Computed values

At the PW91 level, NaLiCu2Se2 (space group P4mm) (+1.5% uniaxial strain along [001]) shows an average volume per atom of 18.4 A^3/atom.